First-principles data

Calculations on BaB2PbO6 (space group R-3) with SevenNet-0 (machine-learned potential) (remark: without LO-TO splitting) yield a top optical phonon of 1117 cm-1.
Calculations on TiCrB4 (space group P6/mmm) with MS-PBEl yield a calculated band gap of 0.0 eV.